## Ca2PtAuN [P4/mmm], neutral Pt vacancy, 30-atom cell
r²SCAN+SOC results
density of states within about 0.4 eV of the Fermi energy: 0.439 states/eV per atom

## FePd9Ag2 [P4/mmm], In substituting for Ag, 1 in 4
GGA-PBEsol results
density of states within about 0.4 eV of the Fermi energy: 0.935 states/eV per atom
spin polarization ratio near the Fermi energy: -16.87 %
net magnetic moment of the simulation cell (spin only): 8.867 Bohr magnetons
maximum spin magnetic moment on a single atom: 3.297 Bohr magnetons